Si, vacancy–vacancy complex (V_Si–V_Si), total spin moment of 1 μB in the +1 charge state and 0 μB in the 0 charge state | HSE06 (remark: may be a broken-symmetry spin state) | (+/0) defect level above the top of the valence band: 0.17 eV | (+/0) defect level below the bottom of the conduction band: 0.96 eV
InGaZnO4 (P2/m), mercury atom occupying a gallium lattice site (Hg_Ga), ordered cation arrangement, net magnetization 0 μB (q = +1), 1 μB (q = 0) | DD-r2SCAN (remark: a lower electronic state was found; such barriers missed their lab check, and real ones can be far lower) | electron capture barrier E_b (classical, CCD, initial charge state q = +1): 1.52 eV | Marcus electron-capture barrier, q = +1: 1.90 eV | classical activation energy for hole capture at charge 0, from the CC diagram: 0.00 eV | Marcus barrier height for hole trapping at the defect with charge 0: 0.00 eV
clean (010) face of orthorhombic NiSi (Pnma, shortest axis b), O atom (bonded to C, and to Si of the surface) of intact adsorbed CO2, surface concentration Γ = 0.89 nm⁻² | r2SCAN ΔSCF on r2SCAN+rVV10 geometries (remark: not checked against measurements; the thin slab distorts; the surface is metastable, as it has a lower form) | O 1s binding energy shift relative to O bonded to C in gas-phase CO2 (work function of the adsorbate-free surface added): -5.37 eV | initial-state O 1s chemical shift referenced to C-bonded O in the free CO2 molecule, after adding the surface's pre-adsorption work function: -1.16 eV | final-state term of ΔBE(O 1s) vs. O bonded to C in gas-phase CO2, after adding the work function Φ of the adsorbate-free surface: -4.21 eV
V_Si near the interface of Si0.75Ge0.25 grown pseudomorphically on Si(001), Si0.75Ge0.25 side of interface 1, depth 4.8 Å, 4 Si first neighbours | HSE06 (remark: one site in one model; one charge is only metastable; the defect moves or rebonds away from this site; this method missed its lab check) | Fermi level position above the Si0.75Ge0.25 VBM where the stable charge state changes between +2 and +1: -0.18 eV | thermodynamic transition level (+2/+1), energy below the conduction band edge of Si0.75Ge0.25: 1.09 eV | (+2/+1) charge transition level above the Si VBM: 0.08 eV | depth of the (+2/+1) transition level below the Si conduction band edge: 1.04 eV
reaction Ru(EtCp)* + O* → Ru* + cyclo[C(CH2CH3)(O)CHCHCHCH]* on Ru(10-15) | harmonic transition-state theory on optB88-vdW//rev-vdW-DF2 (remark: the same calculation in rev-vdW-DF2 missed its lab check on barriers; the saddle is only one stage's, and another may be higher; the barrier may be far too high, as the path may not begin at the reactant's lowest pose; DFT didn't follow the whole path) | log10(k_f/s⁻¹) at 200 °C, per site at unit coverages: -15.5 | log10(k_f/s⁻¹) at 300 °C, per site at unit coverages: -10.5 | log10(k_f/s⁻¹) at 400 °C, per site at unit coverages: -7.1 | lg(k_rev/s⁻¹) at 300 °C, site-normalised, unit coverages: 5.4
NbSi2 (P6_222), randomly distributed substitutional Si on Nb sites, 17% of Nb sites, equivalent to 5.8 per 100 total lattice sites | r2SCAN on PBEsol geometries (remark: many defects may have changed form on relaxing) | g(E_F), electronic density of states per atom at the Fermi level: 0.30 states/(eV atom)
Hf + Au system (two neutral atoms in free space), lowest-energy state found, separate α and β spatial orbitals | scalar-relativistic r2SCAN | difference between the numbers of majority- and minority-spin electrons at 1.8 Å: 1 | difference between the numbers of majority- and minority-spin electrons at 2 Å: 1
Ga(C2H5)3···CH3OH precursor complex on the gas-phase protolysis pathway to Ga(C2H5)2(CH3O) + C2H6, total electron spin 0 | r2SCAN-D4//ωB97X-D3(BJ) (remark: not checked against measurements) | ΔH_298 with respect to the isolated reactants: -54.1 kJ/mol
elementary step cyclo[CCCH2CHCHCHCH2CH]* + O* -> cyclo[CCCH2CHCHCCH2CH]* + OH* on the Rh(111) surface | harmonic transition-state theory on r2SCAN+rVV10//rev-vdW-DF2 (remark: the same calculation in rev-vdW-DF2 missed its lab check on barriers; the slab's lower magnetic state isn't used) | log10(k_f/s⁻¹) at 200 °C, per site at unit coverages: -1.9 | log10(k_f/s⁻¹) at 300 °C, per site at unit coverages: 0.7 | log10(k_f/s⁻¹) at 400 °C, per site at unit coverages: 2.6 | lg(k_rev/s⁻¹) at 300 °C, site-normalised, unit coverages: 1.6
monoclinic HfO2 (P2_1/c), lanthanum atom occupying a hafnium lattice site (La_Hf), total spin moment of 2 μB in the +1 charge state and 1 μB in the 0 charge state | HISS (remark: the same atoms are lower as another defect; the host also self-traps holes; from an extrapolated curve; such barriers missed their lab check, and real ones can be far lower) | classical activation energy for hole capture at charge 0, from the CC diagram: 0.06 eV | Marcus barrier height for hole trapping at the defect with charge 0: 0.07 eV
bare CoO(100) surface, reaction Co* + 2 Hhfac(g) → Co vacancy holding 2 H + Co(hfac)2(g) at a top Co atom (originally bonded to 5 O), surface unit cell of 1.42 nm² | RPBE//r2SCAN+rVV10 (remark: r2SCAN+rVV10 missed its lab check on which materials etch; a structure isn't fully relaxed; another spin state is close in energy) | net reaction energy per atom removed: -0.97 eV
clean (110) face of InP, reaction Zn(CH3)2(g) → ZnCH3* + CH3* (dissociative adsorption; ZnCH3 goes to the P atom and CH3 to the In atom) at two top atoms that surface each other across a trough (bare In and bare P), surface cell area 1.47 nm² | transition-state theory on r2SCAN+rVV10 (remark: this method missed its lab check on barriers) | base-10 logarithm of the rate constant (s⁻¹) at 400 °C, with the adsorbed state as the initial state: 11.4 | base-10 logarithm of the rate constant (s⁻¹) at 550 °C, with the adsorbed state as the initial state: 11.7 | base-10 logarithm of the rate constant (s⁻¹) at 700 °C, with the adsorbed state as the initial state: 12.0